Task: estimate the ωB97M-V//ωB97X-D3(BJ) result for the gas-phase dissociation PHMe2⁺ → PMe2⁺ + H (remark: not checked against measurements).
Answer: E_diss at 0 K 2.87 eV

Q: What does r²SCAN + a Boltzmann size-effect model give for Hf2Si (I4/mcm) ((001) surface orientation, in-plane transport direction orthogonal to [100], no grain boundaries, purely diffuse surface scattering) (remark: not checked against measurements; its bulk resistivity comes from a calculation that missed its lab check)?
A: The resistivity at 295 K for a film thickness of 5 nm is 58.7 uOhm cm, the resistivity at 295 K for a film thickness of 10 nm is 47.0 uOhm cm and the resistivity at 295 K for a film thickness of 20 nm is 40.5 uOhm cm.

Q: What does r²SCAN + dilute-defect thermodynamics give for Zr4Al3 (P6/mmm) (0.2 atomic percent excess aluminum) (remark: this method missed its lab check on diffusion in compounds)?
A: The Q_eff (Zr vacancy, ∥ c, 300 °C), formation plus migration is 1.95 eV.

Task: estimate the DD-PBE0 on HSE06 geometries result for H(i)–V(Si) in 4H-SiC (P63mc) (4H polytype, charge 0, spin 3/2, on the hexagonal site of Si, about C3v symmetry, nucleus: C with 1 H at 1.11 Å and 3 Si at 1.87 Å, 3.34 Å from the atom with the most spin) (remark: a state with opposed spins is lower; not HSE06's ground state).
Answer: A_iso(¹³C) 6.43 MHz, dipolar ¹³C hyperfine coupling constant T (A∥ = a_iso + 2T) 1.65 MHz and spin-up minus spin-down electron count in the atom's Voronoi cell 0.041 electrons

Task: estimate the transition-state theory on r²SCAN+rVV10 result for the reaction [C2H3O2]* + Hf(NMe2)4 → NMe2* + [C2H3O2]Hf(NMe2)3 (Hf(NMe2)4 = tetrakis(dimethylamido)hafnium) at a full inhibitor layer of acetic acid (bound by AcOH + OH* → C2H3O2* + H2O; 3.4 per nm²) on amorphous SiO2 with 4.1 OH per nm² (1.45 nm² cell, gas at 10 Pa) (remark: not checked against measurements; from a constrained structure, not a true saddle; one patch of a glass that a learned potential made; the slab has a lower form; with estimated vibrations).
Answer: Arrhenius Ea of the reaction from the adsorbed state at 250 °C 0.16 eV, log10(ν / s⁻¹) of the reaction out of the adsorbed state at 250 °C 13.1, log10 of the rate constant from the adsorbed state in s⁻¹ at 250 °C 11.5, log10 of the back-reaction rate constant in s⁻¹ at 250 °C 4.9 and decadic logarithm of the reaction probability per incident molecule at 250 °C -1.4

Task: estimate the r²SCAN on HSE06 geometries result for H(i)–Fe(i) in c-Si (charge +2, spin 3/2, about Cs symmetry, nucleus: Fe with 10 Si at 2.42 to 2.81 Å, part of the defect and with the most spin) (remark: transition-metal guests' couplings missed their lab check; the orbital term is left out, and may be large).
Answer: isotropic ⁵⁷Fe hyperfine coupling constant A_iso -9.95 MHz and anisotropic ⁵⁷Fe hyperfine coupling constant b (A∥ = a + 2b) -1.28 MHz

Q: What does DD-RSH-CAM give for the W(Dy) defect in Dy2O3 (Ia-3) (site 8a, first coordination shell 6 × O, average site–O distance 2.28 Å)?
A: The ZPL for capture of a valence-band hole (initial charge state +2) is 3.47 eV, the Franck–Condon shift for hole capture at charge +2 is 1.14 eV, the average vibrational quantum for hole capture by a center of charge +2 is 79 meV, the lower-bound Huang-Rhys factor for capture of a hole by the defect with charge +2 is 14.4, the classical nonradiative hole-trapping barrier (defect charge +2 before capture) is 1.18 eV and the PL peak position for radiative hole capture by the +2 charge state is 2.32 eV.

Task: estimate the r²SCAN+rVV10 result for wurtzite Al0.67Sc0.33N with La on 16.7% of the cation sites ((0001) film at +2% biaxial strain, one quasi-random Al24Sc16La8N48 cell, single domain).
Answer: clamped-ion contribution to the piezoelectric constant e33 -0.49 C/m2, internal-strain term of e33 2.95 C/m2 and clamped-ion elastic stiffness C33 313 GPa

Task: estimate the r²SCAN molecular dynamics result for the recoil ejection of NH from the surface of β-Si3N4(0001) with surface densities of 6.0 nm⁻² for OH and 6.0 nm⁻² for NH (one run with NH recoiling as a unit at an initial 11.47 eV along the outward normal, bound to the surface by 2 N–Si bonds, its N starting 1.35 Å below the uppermost atom, 1.50 nm² supercell at 0 K).
Answer: ΔPE at 59.51 fs 9.61 eV, ΔPE at 74.95 fs 8.96 eV and ΔPE at 91.82 fs 8.46 eV

Task: estimate the HSE06 on r²SCAN geometries result for an In atom (neighbours O at 2.08, 2.11, 2.11, 2.11 and 2.35 Å; nearest metal Ga at 3.17 Å; 2.85 Å from the defect) at an O vacancy holding two H (charge +1; as two H on metals; the missing O was bonded to 1 In and 3 Ga; nearest metals Ga at 2.1 Å, Ga at 2.3 Å, In at 2.3 Å, Ga at 2.9 Å and In at 3.6 Å) in amorphous indium gallium oxide with an atomic In:Ga ratio of 1:5 (remark: a learned potential made the glass; the structure isn't a minimum in HSE06; this method's Ga and In couplings were 30 to 70% too small in two measured radicals; the isotropic part lacks core polarization; this form is never the stable one in HSE06).
Answer: isotropic hyperfine constant A_iso of ¹¹⁵In -47.5 MHz, A_min(¹¹⁵In) (hyperfine principal value of smallest magnitude) -46.5 MHz, ¹¹⁵In A-tensor principal value (middle by absolute value) -47.0 MHz and ¹¹⁵In HFCC (largest-magnitude principal component) -49.0 MHz

Task: estimate the r²SCAN+rVV10 result for one HF molecule in hydrogenated amorphous carbon with 36 atomic percent hydrogen (simulated as C96H54) (lowest-energy solute site in one amorphous cell, centred 2.1 Å from the nearest atom of the solute-free host, minimum solute–host separation r(H–C) = 1.95 Å) (remark: not checked against measurements; the glass is a bond-switching model).
Answer: dissolution energy (referenced to the free gas, negative if favorable) -0.49 eV and solution-energy zero-point correction ΔE_ZPE 0.05 eV

Q: What does one-shot HSE06 on r²SCAN+rVV10 orbitals and geometries give for a polar o-phase (Pca21) ZrO2 (001) film with 6 layers of metal ions and vacuum on both sides (polar axis along c, under +3% biaxial strain, clean surfaces labeled by the as-cut polarization) (remark: not checked against measurements)?
A: The excess energy of the equally strained parent bulk over the zero-strain bulk monoclinic polymorph (P21/c) is 143.3 meV per cation.